Simulation summary

Lu2Cr2C3 (C2/m)
functional: WC
remark: doubtful: the average over energy may be far from the value at the Fermi level itself, and can even change the other way
density of states within about 0.2 eV of the Fermi level: 0.607 states/eV per atom